{"compound": "GeTaN3", "space_group": "Pnma", "method": "r²SCAN", "net spin moment [μB/atom]": 0.0}
{"compound": "CrRuO4", "space_group": "I4_1md", "method": "r2SCAN+U", "K_0 [GPa]": 223}